Q: What does rev-vdW-DF2 give for cyclo[C(CCHO)CCHCHCH]* → cyclo[C(CCH)CCHCHCH]* + O* on Rh(211)?
A: The d(O–C) at the transition state for the bond being cleaved is 2.05 Å, the imaginary frequency of the transition state (magnitude, rigid slab) is 426 cm⁻¹, the transition-state net Bader charge of the adsorbate is -1.10 e and the ZPE correction to Ea,fwd is -0.05 eV.

Task: estimate the RPBE result for Ir(111)-supported Ru3 cluster (prior to any reaction with the substrate) (remark: the same calculation in r2SCAN+rVV10 missed its lab check; its magnetic state differs between methods).
Answer: energy of the heaped or upright form less the flat-lying form 1.69 eV

Task: estimate the rev-vdW-DF2//r2SCAN+rVV10 result for the ligand transfer O* + Hhfac → O-H* + hfac*, which hands hfac to a top Zr atom (originally bonded to 6 O) on bare monoclinic ZrO2(-111) (1.33 nm² cell) (remark: not checked against measurements).
Answer: reaction energy with the separated reactants as the zero of energy -2.03 eV and reaction energy (from the separated reactants to the product, in the surface's lowest form found) -2.51 eV

Task: estimate the DFT (LDA) result for anatase (TiO2)_8 containing 1 substitutional Si at Ti positions ((001) film at -2% biaxial strain, space group P2, the ideal anatase cell's axes a ≤ b, single domain at 0 K and fixed strain) (remark: the same calculation in r2SCAN+rVV10 missed its lab check).
Answer: lowest eigenvalue of ε(0) 23.3, median eigenvalue of the static permittivity tensor εs 28.3 and static relative permittivity εr (maximum principal value) 29.6

Task: estimate the DFT-HSE06 result for Y on Ge's site in rutile GeO2 [P42/mnm] (in its lowest form at each charge) (remark: the supercell may bias an open shell's anisotropy; not checked against measurements).
Answer: slope of defect formation energy vs. (001) biaxial tensile strain, charge state +1, Fermi level at VBM -275 meV/% and strain derivative of the defect formation energy under uniaxial tension along [100], charge state +1, Fermi level at the VBM -76 meV/%

Q: What does DFT-r2SCAN give for t-phase Hf0.5Zr0.5O2 (P42/nmc) with 3.12% Mg (cation-site basis) and 1.56% compensating O vacancies (O-site basis) (epitaxially strained to the (001) plane of the polar phase at -3% biaxial strain, in its own lowest-energy orientation, single Zr16Hf15MgO63 SQS) (remark: the same calculation in r2SCAN+rVV10 missed its lab check)?
A: The mean strain-clamped static permittivity, electronic plus ionic is 49.6, the static dielectric constant ε33 along the film normal (fixed strain, 4-fold axis along the normal) is 18.0, the minimum principal static dielectric constant (clamped, constant strain) is 18.0, the intermediate principal static dielectric constant at constant strain is 54.9 and the largest eigenvalue of the static dielectric tensor at fixed strain is 75.9.

Task: estimate the optB88-vdW//rev-vdW-DF2 result for RuO3* dissociation to RuO2* + O* on Si/Ru(0001) with 15.7 Si atoms/nm² (supercell area of 1.02 nm²) (remark: the same calculation in rev-vdW-DF2 missed its lab check on clean surfaces' barriers; the surface itself rearranges; an adsorbed state may be short-lived; the barrier may be far too high, as the path may not begin at the reactant's lowest pose; the layer is metastable; only an estimate, as no saddle converged).
Answer: intrinsic activation energy of the surface step, from the adsorbed reactant 0.59 eV

Task: estimate the r2SCAN ΔSCF on r2SCAN+rVV10 geometries result for a Cl atom (in AlCl2; bonded to Al; accepting an H bond from N; one of 2 alike) of the adsorbed product of the step N-H* + AlCl3 → N-AlCl2* + HCl on Si3N4(0001) (β phase, NH2: 6.0 nm⁻², NH: 6.0 nm⁻²) (surface coverage 0.67 nm⁻²) (remark: its lab check passed, but had no case like this; the product may have lower forms).
Answer: Cl 2p3/2 XPS peak position on a binding-energy scale zeroed at the adsorbate-free surface's vacuum level and calibrated with one measured line 202.68 eV

Task: estimate the DFT-HSE06 result for a complex of the C interstitial and a substitutional As dopant (C_i–As_Si) in diamond cubic Si [Fd-3m] (ground-state configuration in each charge state).
Answer: (0/-1) charge transition level above the VBM at -1.5% hydrostatic volume change 0.773 eV, (0/-1) charge transition level above the VBM at +1.5% hydrostatic volume change 0.809 eV, charge transition level ε(0/-1) relative to the VBM at -2% biaxial strain in the (001) plane, most favorable defect orientation 0.603 eV, charge transition level ε(0/-1) relative to the VBM at +2% biaxial strain in the (001) plane, most favorable defect orientation 0.632 eV, ε(0/-1) − E_VBM for the lowest-energy orientation under [110] uniaxial stress at -1% strain 0.700 eV and ε(0/-1) − E_VBM for the lowest-energy orientation under [110] uniaxial stress at +1% strain 0.754 eV

Q: What does r2SCAN+rVV10 give for wurtzite Al0.75Sc0.25N co-doped with 2.08% C and 2.08% O on the anion sublattice (zero stress, one Al36Sc12CN46O special quasirandom structure (SQS)) (remark: not checked against measurements)?
A: The lattice parameter a is 3.229 Å and the unit-cell dimension along the c axis is 4.971 Å.

Q: What does DFT-HSE06 give for the Ti interstitial (Ti_i) in 4H-SiC (4H polytype, charge 0, spin 1, about Cs symmetry, nucleus: C with 4 Si at 1.83 to 1.98 Å and 1 Ti at 2.13 Å, 2.13 Å from the atom with the most spin) (remark: the ground state is unsure)?
A: The ¹³C isotropic hyperfine parameter a_iso is -3.68 MHz, the anisotropic ¹³C HFC A_aniso (A∥ = A_iso + 2A_aniso) is -1.89 MHz, the net spin within the atom's Voronoi cell is 0.123 electrons and the l = 1 component of the spin population in the atom's PAW sphere is 0.041 electrons.

Task: estimate the ωB97X-D3(BJ) result for gaseous Mo(CO)2(PMe3)⁻ (doublet, anion of: dicarbonyl(trimethylphosphine)molybdenum).
Answer: net Hirshfeld charge on the Mo atom -0.21 e, Hirshfeld group charge per coordinated carbonyl -0.38 e, Hirshfeld charge on the trimethylphosphine ligand -0.03 e, Hirshfeld Nα − Nβ for the Mo atom 0.92, spin population per CO ligand (Hirshfeld) 0.01 and net spin population on the trimethylphosphane ligand from Hirshfeld partitioning 0.07

Task: estimate the ωB97M-V/SMD//B3LYP-D4 result for the fourth transition state in the aqueous cleavage of the Si-N bond of SiF3-N(SiH3)2 (a cluster model of silicon nitride) by acid hydrolysis with H3O⁺ (3 further explicit waters, etchant at 1 mol/L, associative path; at this point: Si-N breaks).
Answer: Wiberg bond order between the central Si and the leaving N 0.16, IAO charge on the central Si atom 2.08 e and leaving N atom charge (IAO) -1.15 e

Task: estimate the rev-vdW-DF2 result for the band of the bend of OH bonded to Ge (mixed with the rock of CH3 bonded to C; the higher in wavenumber of 2 such; one mode per cell) at the reacting site after the step O-H* + Hf(NEtMe)4 → O-Hf(NEtMe)3* + HNEtMe on Ge(100)-(2×1), with one OH and one H on each dimer, and every OH on the same side of the row (1.3 nm² cell) (remark: not checked against measurements; the product may have lower forms).
Answer: absolute IR intensity A per cell (E-field perpendicular to the surface) 11 km/mol

Q: What does B3LYP-D4/C-PCM give for transition state 2 of the Si(NH2)3-NHSi(CH3)3 + HF2⁻ reaction in aqueous solution (Si–N scission, cluster model of SiCN) (3 further explicit waters, etchant at 1 mol/L, associative path; at this point: H transfer)?
A: The distance between the central Si and the leaving N is 1.818 Å and the magnitude of the imaginary frequency ν‡ is 899 cm⁻¹.

Task: estimate the r2SCAN+rVV10 result for an isolated HfO2(011) slab of 5 cation layers cleaved from the bulk polar orthorhombic Pmn21 phase (indexed on a 3.4 × 5.1 × 3.8 Å cell, with 4 H2O taken up on each face per 43 Å² cell, faces named by its polarization as cut) (remark: not checked against measurements; the film left that phase as it relaxed, and what it became depends on the search).
Answer: average M–OH distance for OH bridging 2 metal centers on the P− side 2.16 Å, average net Bader charge of 2-fold cation-coordinated OH at the negative polar surface -0.68 e, mean Bader charge of H2O bound to no cations (at the polarization's negative face) -0.01 e, average M–H2O bond length for H2O attached to 1 metal center at the P− surface 2.35 Å and average Bader charge qB of H2O attached to 1 cation on the negatively polarised face 0.00 e